formula  space group  system  theory  largest spin moment on one atom [μB]
(100) FeAlF₅ surface  Immm  t_film = 3.6 Å  PBEsol  3.498